Simulation summary

crystal & space group & system & method & remark & result & lab value \\
\hline
nickel monoaluminide (NiAl) & P6/mmm & (10-11) facet, 7.6 Å film & DFT (PBE) & - & density of states within about 0.2 eV of the Fermi level 0.641 states/eV per atom & - \\
Ti2SnN3Br & P4/mmm & (1 1 0) facet, 10.8 Å film & DFT (PBE) & - & density of states within about 0.2 eV of the Fermi level 0.403 states/eV per atom & - \\
heazlewoodite (nickel subsulphide) & - & (10-11) facet, 12.0 Å film & r2SCAN meta-GGA & - & density of states within about 0.2 eV of the Fermi level 0.482 states/eV per atom & - \\
W3Ge2Si4 & - & (100) film, about 12 Å thick ({112} on the underlying tetragonal axes), with Ta for the outermost Si & DFT-LDA & - & density of states within about 0.2 eV of the Fermi level 0.385 states/eV per atom & - \\
RuIrSi2 & - & film, in (110) orientation,, about 15 Å thick, with Ni for the outermost Ru & DFT (PBEsol) & - & density of states within about 0.2 eV of the Fermi level 0.519 states/eV per atom & - \\
Au2Cu & P-3m1 & - & WC & - & density of states within about 0.2 eV of the Fermi level 0.285 states/eV per atom; mean Fermi velocity 11.44 10⁵ m/s & - \\
PdPt & - & film, in (101) orientation,, about 11 Å thick ({111} on the underlying cubic axes), with Au for the outermost Pd & RPBE & doubtful & density of states within about 0.2 eV of the Fermi level 1.577 states/eV per atom & - \\
HfZr2TaS8 & P2 & two-dimensional structure, 1 layer & r2SCAN+D3(BJ) & - & density of states within about 0.2 eV of the Fermi level 0.341 states/eV per atom & - \\
MoNbAs2 & P-3m1 & (10-10) facet, 5.8 Å film & DFT (PBEsol) & - & density of states within about 0.2 eV of the Fermi level 0.937 states/eV per atom & - \\
WGeSi & I4mm & (110) surface, 6.9 Å film & PW91 & - & density of states within about 0.2 eV of the Fermi level 0.623 states/eV per atom & - \\
4H-copper & - & (0001) facet, 10.4 Å film & MS2 & doubtful & density of states within about 0.2 eV of the Fermi level 0.330 states/eV per atom & - \\
VO2 & - & (100) film, about 11 Å thick, with S for the outermost O & DFT (PBE) & - & density of states within about 0.2 eV of the Fermi level 0.477 states/eV per atom; spin polarisation near the Fermi level 56.71 %; largest spin moment on one atom 1.208 μB & - \\
C49 titanium disilicide & Cmcm & (0 0 1) facet, 9.0 Å film & DFT-LDA & - & density of states within about 0.2 eV of the Fermi level 0.365 states/eV per atom & - \\
tetragonal iron monotelluride & P4/nmm & - & optB88-vdW & - & density of states within about 0.2 eV of the Fermi level 0.685 states/eV per atom; mean Fermi velocity 3.161 10⁵ m/s; spin polarisation near the Fermi level 16.03 %; largest spin moment on one atom 2.103 μB & ordered moment 2.3 μB (for Fe, approximate) \\
ordered Ga0.5Al0.5Sb & Cm & (0 1 0) facet, 5.5 Å film & DFT (PBEsol) & - & density of states within about 0.2 eV of the Fermi level 0.358 states/eV per atom & - \\
rock-salt zirconium mononitride & - & - & DFT (PBE) & - & density of states within about 0.2 eV of the Fermi level 0.327 states/eV per atom; mean Fermi velocity 10.32 10⁵ m/s & - \\